Calculated properties

## Co(CO)3(NO)* → Co(CO)3* + NO* step on Si-terminated CoSi2(111) already holding 3.6 CO* per nm², A = 1.12 nm²
RPBE//rev-vdW-DF2 results
remark: the path may rise further; only an estimate, as no saddle converged; the reactant is unbound in this method, so this means little
activation barrier relative to the adsorbed reactant: 0.66 eV